Simulation summary

Crystal	Space group	System	Functional	Result
VFeSb	F-43m	(110) surface	r²SCAN+rVV10	work function 4.6 eV
SiN (silicon mononitride)	No. 194	-	r2SCAN	E_f -0.8 eV/atom
Hg10Zn6BeTcO18	No. 1	-	r2SCAN	atomic volume 16 Å3/atom
Ba2Pr2Bi3	No. 166	-	r²SCAN+rVV10	K_0 21 GPa
ScAl	Pbam	-	r2SCAN	net magnetization 0.0 μB/atom
HgIn2Te2	No. 11	-	r²SCAN+rVV10	net magnetization 0.0 μB/atom
Ca3MnN3	No. 176	-	HSE06	calculated minimum direct band gap 1.41 eV; density 3.24 g/cm^3; energy relative to competing phases 19 meV/atom
HfGaAlGe	No. 119	(114) facet	r2SCAN	work function 4.3 eV
K2O2	P-62m	-	r2SCAN	Wulff-averaged surface energy 0.42 J m-2; percentage of total facet area from the dominant form in the equilibrium morphology 56 %; ECS flatness 1; elongation of the equilibrium morphology 1.04; sphericity of the equilibrium crystal shape 0.93; E_form (5 nm NP) -1.094 eV/atom
L10 NiPt	No. 123	(101) facet, slab: large	r2SCAN	meta-GGA (r2SCAN) adsorption energy for *O 0.62 eV
MgMnO3	R-3	ion: O, by: vacancy, directions: 1	a learned potential (on structures that it relaxed and DFT didn't)	O vacancy migration barrier along the lowest-energy path (machine-learning potential) 1.33 eV
MnTi3N4	No. 221	-	r2SCAN	density 5.60 g/cm^3; energy relative to competing phases 5 meV/atom; energy of cohesion 6.16 eV/atom; N(E_F) 0.38 per eV per atom